HISS gives a C dangling bond (backed by three Si, a C adatom over a second-layer C) near the interface of nitrided SiO2 on the polar faces of 4H-SiC (0.5 Å into the amorphous SiO2 from interface 1, the Si face, (0001), of 4H-SiC against nitrided SiO2, total charge +1, reaction: C-H + H in a bond of the channel → bare C + H2) (remark: one path at one site in one model; the bonds that change differ from those named; an end point may not be fully relaxed; the same calculation in HSE06 missed its lab check) an energy of the initial state relative to the neutral dangling bond alone, H2 in the gas and a hole at the valence edge of 4H-SiC of -2.82 eV.
r2SCAN on r2SCAN+rVV10 geometries predicts that an F atom (in FN; bonded to N) of reacted NF3 (split into FN (on O) and 2 × F (on Hf)) on hydroxylated monoclinic HfO2(-111), with 2.3 terminal OH and 2.3 bridging OH per nm² (coverage 0.76 per nm²) (remark: other products may be lower; less sure, as electrons probably drifted into a level that the hole pulls down) has a F Bader charge (core-hole state, incl. hole charge) of 0.16 e and a gain in QTAIM electron population of the adsorbate due to the core hole (exaggerates the charge transfer) of 0.52.
DFT (r2SCAN) predicts that an O atom (bonded to 3 Ga at 1.85 to 1.88 Å) in Ga₂O₃ (amorphous) (quenched structure 2, no defects) (remark: such values missed their lab check; a learned potential made the glass) has a C_Q (e²qQ/h) of ¹⁷O of 5.57 MHz and a η (EFG) of 0.14.
DFT (r2SCAN) predicts that Si substituting for Mo at the Σ9 (114)[1-10] symmetric tilt grain boundary in bcc Mo (one Si atom per 0.21 nm² of boundary, pulled along its normal at 0 K with the lateral lattice held, 36-site bicrystal 4.5 Å across at its narrowest with boundaries 14 Å apart, strain counted from the clean bicrystal's length) has a distance between the Mo-Mo neighbours that the load stretches most (at 0% strain) of 3.17 Å and a largest interstitial hole radius at 0% strain, measured to the nearest atom centre of 2.1 Å.